Mg2NiBeGe2 (P-4m2), (001) surface, no spin | r²SCAN | surface energy: 0.87 J/m^2
HoCu3CrTi3O12 (R-3), temperature: 300 | HSE (remark: without scattering by spins) | HSE06 BTE lattice thermal conductivity κL in the best-conducting direction at room temperature: 3.43 W/(m·K) | HSE06-BTE average κ_lat at room temperature with no isotope scattering: 3.45 W/(m·K) | lattice thermal conductivity κa at room temperature (Boltzmann transport, HSE06 hybrid functional): 3.43 W/(m·K) | κ_lat along the b axis at room temperature from the phonon Boltzmann equation in HSE06: 3.43 W/(m·K) | lattice thermal cond. κ_latt ∥ c (T = 300 K, HSE06, Boltzmann eq.): 3.41 W/(m·K)